{"compound": "Ge substituting for one Ni atom at a depth of 5.0 Å in Ni/Si-terminated NiSi(010)", "system": "lattice parameters b < a < c", "method": "BEEF-vdW on rescaled rev-vdW-DF2 geometries", "remark": "the same calculation in rev-vdW-DF2 missed its lab check on pure metals", "Ge-on-Ni substitutional formation energy E_form with chemical potentials from the elemental solids (Ni ferromagnetic) [eV]": 3.10}
{"compound": "the gas-phase oxidative addition PtCl2(CO) + PH3 → PtH(PH2)Cl2(CO)", "method": "PW6B95-D3(BJ)//ωB97X-D3(BJ)", "remark": "the same calculation in ωB97M-V missed its lab check on transition metals' reaction enthalpies; a species has a lower, rearranged form; the bond is only partly broken in the product", "reaction enthalpy ΔH_r (298 K) [kJ/mol]": -81.8}
{"compound": "amorphous In-Ga-Zn oxide (In:Ga:Zn = 3:2:1)", "system": "Zn atom (neighbours O at 1.94, 1.94, 1.99 and 2.12 Å; nearest metal Ga at 3.03 Å), defect-free, quenched sample 3", "method": "r2SCAN ΔSCF", "remark": "not checked against measurements; a learned potential made the glass", "Zn 2p chemical shift in binding energy, referenced to the average of all Zn sites in the defect-free film [eV]": 0.19}
{"compound": "amorphous 1:3:2 indium-gallium-zinc oxide", "system": "Ga atom (bonded to 5 O; to 6 O without the defect; 3.91 Å from the defect) at interstitial H (charge +1; as a hydroxyl; nearest metals Ga at 2.5 Å, Ga at 2.5 Å, Ga at 3.3 Å, Zn at 3.4 Å and Ga at 3.5 Å)", "method": "HSE06 on r2SCAN geometries", "remark": "such values missed their lab check; a learned potential made the glass", "⁷¹Ga quadrupole coupling constant (C_Q) [MHz]": 13.1}